r²SCAN+SOC gives SnGe [P63/mmc, No. 194] a calculated Eg of 0.00 eV. r2SCAN meta-GGA gives the (110) facet of CaBi [P4/mmm, No. 123] (slab thickness = 5.2 Å) a calculated Eg of 0.00 eV.